Calculated properties

r2SCAN+U gives F8Fe7InMg4O32S8 (P-1) a calculated density of 3.40 g/cm3 and a formation energy with respect to competing phases of 85 meV atom⁻¹.
HSE06, with the vacuum from r2SCAN+rVV10 gives a (011)-oriented surface of AlAsO4 (P21/c) an ionization energy (HSE06) of 9.11 eV and an E_vac − E_CBM (HSE06, most stable face) of 5.15 eV.
DFT (r2SCAN) predicts that a (10-10)-oriented surface of AsSr (P-62m) has a γ_surf of 0.9 J m⁻².
DFT (r2SCAN) predicts that GeHf3Si5 (Cmcm) has a bulk elastic modulus of 134 GPa.
DFT (r2SCAN) gives a (100)-oriented surface of N16YZr11 (Pm) a γ_surf of 1.7 J m⁻².
DFT (r2SCAN) gives O12Pt2Ru3Zn (Cmm2) (remark: the magnetic order is undecided) a magnetic moment per atom of 0.1 μB/atom.
GW (G0W0 from r2SCAN) predicts that MgN2W (P-6m2) (start: r²SCAN) has a computed bandgap of 1.3 eV.
r2SCANh gives Ag15ZnSiP15N32 (I-4) a magnetic moment per atom of 0.0 μB/atom.
r2SCAN+rVV10, from the elastic constants predicts that CsNb3O6 (R-3) has a longitudinal sound velocity vl (polycrystalline average) of 5.24 km s⁻¹, a transverse elastic wave velocity vt of the polycrystalline material of 2.81 km s⁻¹ and a ΘD (elastic) of 294 K.
DFT (r2SCAN) gives ErGe3Ni (Cmmm) a ΔEf of -0.6 eV/atom.
r2SCAN+rVV10 predicts that HgNb2S4 (R-3m) (remark: the magnetic order is undecided) has a magnetic moment per atom of 0.0 μB/atom.
r2SCAN+rVV10 predicts that As2Cd2Se3Sr4 (P63/mmc) has a V/N of 28 Å³/atom.